w-aluminum nitride, pair made of Ti on the Al site and Ca on the Al site, charge -1, spin 1/2, about Cs symmetry, nucleus: Al with 4 N at 1.86 to 1.90 Å, 3.12 Å from the atom with the most spin, mean of 2 alike
functional: r²SCAN on HSE06 geometries
²⁷Al nuclear quadrupole coupling constant (NQCC): -2.51 MHz
spin-up minus spin-down electron count in the atom's Voronoi cell: 0.009 electrons